DFT results

formula & symmetry & system & functional & remark & a$_{iso}$(²⁷Al) [MHz] & ²⁷Al anisotropic hyperfine constant b (A∥ = a + 2b) [MHz] \\
\hline
wurtzite AlN & P63mc & Ge on Al's site next to Li on Al's site, charge 0, spin 1/2, about Cs symmetry, nucleus: Al with 4 N at 1.87 to 1.91 Å, 1.89 Å from the atom with the most spin, mean of 2 alike & HSE06 & the isotropic part lacks core polarization & -27.0 & 1.00 \\
alpha-Al$_{2}$O$_{3}$ & - & Co substitutional on Al, charge +1, spin 1/2, about C3 symmetry, nucleus: Al with 6 O at 1.84 to 1.98 Å, 2.8 Å from the atom with the most spin, mean of 3 alike & r2SCAN on HSE06 geometries & the isotropic part lacks core polarization & 4.10 & 1.16 \\